DFT results

Formula & Space group & System & Theory & Remark & Result \\
\hline
Mg₂Pd₃Sn₂ & R3m & substitutional silver impurity at the palladium site (site 2 of 3), 1 in 12 & SCAN & - & density of states within about 0.4 eV of the Fermi energy 0.364 states/eV per atom \\
ZrFeGa5 & P4/mmm & neutral Fe vacancy, 28-atom cell & r²SCAN+rVV10 & - & density of states within about 0.4 eV of the Fermi energy 0.374 states/eV per atom \\
MoIr2Al & P4/mmm & Ag substituting for Ir, 1 in 16 & HISS & - & density of states within about 0.4 eV of the Fermi energy 0.249 states/eV per atom \\
Ru₂CoPtAl₄ & Cmmm & neutral cobalt-site vacancy, 32-atom cell & r²SCAN+rVV10 & - & density of states within about 0.4 eV of the Fermi energy 0.422 states/eV per atom; near-EF spin polarization 1.28 %; net μ_spin per cell 0.532 Bohr magnetons; maximum local spin moment 0.827 Bohr magnetons \\
SrInAlGe₂ & P3m1 & substitutional gallium impurity at the aluminum site, 1 in 9 & DFT-r2SCAN & - & density of states within about 0.4 eV of the Fermi energy 0.108 states/eV per atom \\
Ga₄N₃As & Pm & neutral gallium-site vacancy (site 7 of 8), 32-atom cell & DFT-r2SCAN & - & density of states within about 0.4 eV of the Fermi energy 0.092 states/eV per atom \\
AsP & R-3m & - & DFT (LDA) & - & density of states within about 0.4 eV of the Fermi energy 0.179 states/eV per atom \\
Pd₁₆Te₁₅Cl & P-6m2 & - & TPSS & - & density of states within about 0.4 eV of the Fermi energy 0.537 states/eV per atom \\
PtAu₄Ag & Cmmm & - & DFT-PBEsol & - & density of states within about 0.4 eV of the Fermi energy 0.310 states/eV per atom \\
Ti3MoSi4 & Cmc21 & - & DFT-HSE06 & - & density of states within about 0.4 eV of the Fermi energy 0.456 states/eV per atom \\
TiTa₂Mo₆ & P-31m & substitutional silver impurity at the molybdenum site, 1 in 18 & r²SCAN+rVV10 & - & density of states within about 0.4 eV of the Fermi energy 0.710 states/eV per atom \\
ZnIn₇ & Fm-3m & - & DFT-PBEsol & doubtful & density of states within about 0.4 eV of the Fermi energy 0.533 states/eV per atom \\
Zr₃TiWSi₃ & P-6c2 & neutral titanium on the tungsten site, 32-atom cell & DFT-HSE06 & - & density of states within about 0.4 eV of the Fermi energy 0.412 states/eV per atom \\
LuCuIn & P31m & substitutional scandium impurity at the lutetium site, 1 in 9 & DFT-PBEsol & - & density of states within about 0.4 eV of the Fermi energy 0.412 states/eV per atom \\
Ti₂MnSe₃S₃ & Cm & - & DFT-HSE06 & - & density of states within about 0.4 eV of the Fermi energy 0.102 states/eV per atom; near-EF spin polarization 69.96 %; maximum local spin moment 3.518 Bohr magnetons \\
Ir₄Ni & R-3m & - & DFT-r2SCAN & - & density of states within about 0.4 eV of the Fermi energy 1.081 states/eV per atom \\